Calculated properties

r2SCAN+U gives C<sub>2</sub>FeO<sub>6</sub>Zn in P-1 a bulk modulus of 130 GPa. r2SCAN meta-GGA predicts that Ba2Al7Sn in P-4m2 has a bulk modulus of 53 GPa.